In$_{2}$GaP$_{2}$Sb (P3m1), neutral $\mathrm{Vac_{In}}$ defect (next to 1 P and 3 Sb), vs. pure elements, 24 atoms/cell
functional: PBEsol+D3(BJ)
remark: doubtful: it includes the strain energy of another functional's geometry
E$_{form}$: 1.4 eV

Sc4MgZnS8 (F-43m), neutral S vacancy (next to 1 Mg and 3 Sc), 28-atom cell, from the pure elements
functional: PBEsol
remark: doubtful
E$_{form}$: 4.0 eV

ordered Ga$_{0.5}$Al$_{0.5}$P (Pmn2$_{1}$), neutral $\mathrm{Vac_{Ga}}$ defect, vs. pure elements, 32 atoms/cell
functional: PET-OMat-S (machine-learned potential)
E$_{form}$: 4.6 eV

SnGe3 (P63mc), neutral Ge-on-Sn antisite, 32-atom cell, Sn-rich
functional: SevenNet-0 (machine-learned potential)
E$_{form}$: -0.1 eV

Na$_{4}$MnN$_{2}$S (P4/mmm), neutral $\mathrm{Vac_{Na}}$ defect (10-fold site), vs. pure elements, 32 atoms/cell
functional: PET-OMat-S (machine-learned potential)
E$_{form}$: 0.1 eV

ordered Cd$_{0.5}$Hg$_{0.5}$I$_{2}$ (P-4m2), neutral $\mathrm{Vac_{Cd}}$ defect, vs. pure elements, 24 atoms/cell
functional: PBE+D3(BJ)
E$_{form}$: 3.0 eV

TaSiC$_{2}$ (P3m1), neutral $\mathrm{Si_{Ta}}$ defect (site 1 of 3), vs. pure elements, 36 atoms/cell
functional: r2SCAN+rVV10
remark: doubtful: it includes the strain energy of another functional's geometry
E$_{form}$: 0.6 eV

MgCuAs (P4/nmm), neutral $\mathrm{As_{i}}$ defect, vs. pure elements, 24 atoms/cell
functional: MACE-MPA-0 (machine-learned potential)
E$_{form}$: 3.1 eV

half-Heusler TiNiSn (F-43m), neutral Sn-on-Ti antisite, 24-atom cell, from the pure elements
functional: MACE-MPA-0+D3(BJ) (machine-learned potential)
E$_{form}$: 1.6 eV

ordered Si$_{0.5}$Sn$_{0.5}$ (P1), neutral $\mathrm{Vac_{Sn}}$ defect (site 3 of 4), 32-site supercell, μ_Si at the Si-rich limit
functional: PET-MAD-S 1.6 (machine-learned potential)
E$_{form}$: 1.4 eV

AsSbSTe$_{2}$, neutral $\mathrm{Vac_{S}}$ defect in a sheet, +1.5% in-plane biaxial strain, 35-atom supercell, referenced to the pure elements
functional: PBEsol
E$_{form}$: 1.2 eV

ordered Sn$_{0.25}$Si$_{0.75}$ (P-4m2), neutral $\mathrm{Vac_{Si}}$ defect (next to 2 Si and 2 Sn), 32-site supercell, μ_Si at the Si-rich limit
functional: r²SCAN
remark: doubtful: it includes the strain energy of another functional's geometry
E$_{form}$: 2.5 eV